Computed values

## surface reaction MoO2Cl2_ads → MoOCl2_ads + O_ads on Mo(110) with 10.7 × 10¹⁴ cm⁻² of preadsorbed O, cell cross-section 1.12 nm^2
optB88-vdW//rev-vdW-DF2 results
remark: the same calculation in rev-vdW-DF2 missed its lab check on clean surfaces' barriers; the layer has a lower arrangement that the search missed; the barrier may be far too high, as the path may not begin at the reactant's lowest pose; the layer rearranges into a higher form than its reference, and a lower one may exist
apparent activation energy relative to the gas-phase reactant: -2.12 eV
ETS(covered) − ETS(clean), both relative to the gas phase: 2.60 eV

## reaction Ru(acac)3* → Ru(CH3C(O)CHC(CH2)O)(acac)2* + H* on Ru(0001) precovered with 5.7 NH per nm², 1.59 nm² cell, acac: acetylacetonate
r2SCAN+rVV10//rev-vdW-DF2 results
remark: the same calculation in rev-vdW-DF2 missed its lab check on clean surfaces' barriers
apparent activation energy relative to the gas-phase reactant: -2.56 eV
ETS(covered) − ETS(clean), both relative to the gas phase: 1.19 eV

## the reaction CH3CH2OH* → CH2CH2OH* + H* on Rh(111) precovered with 9.9 CO per nm², 1.01 nm² cell
rev-vdW-DF2 results
remark: this method missed its lab check on clean surfaces' barriers; any barrier to entering the layer is left out
apparent activation energy relative to the gas-phase reactant: 0.15 eV